First-principles data

With HSE, we obtain for Bi on the Se site (site 2 of 3) in CuLa3Se7Si [P6_3] (1 out of 14) a theoretical widest gap near the Fermi level of 1.320 eV and a theoretical gap between filled and empty levels of 0.000 eV.
With HSE, we obtain for Sn substituting for Ge in GeO2 [Ima2] (12.5% Sn) a theoretical widest gap near the Fermi level of 5.275 eV and a theoretical gap between filled and empty levels of 5.275 eV. As measured, undoped GeO2 (rutile, P42/mnm) has a band gap of 4.68 eV.